AlSi3W2 (P3_112) was studied in r²SCAN+rVV10, where its volumetric mass density equals 9.70 g/cc, its decomposition energy (negative if stable) equals 9 meV per atom, its cohesive energy E_c equals 6.12 eV atom⁻¹ and its total density of states (TDOS) at E_F equals 0.25 per eV per atom.
Within r²SCAN+U, B16Co7O32Sr (C2) is found to have a volumetric mass density of 4.26 g/cc.
Within r²SCAN, Ba4O6Zr (I4/mmm) is found to have a volumetric mass density of 5.89 g/cc, a decomposition energy (negative if stable) of 20 meV per atom and a cohesive energy E_c of 5.94 eV atom⁻¹.
Within r²SCAN, Sc3RhO6 (R-3) is found to have a volumetric mass density of 4.78 g/cc, a decomposition energy (negative if stable) of 5 meV per atom and a cohesive energy E_c of 6.55 eV atom⁻¹.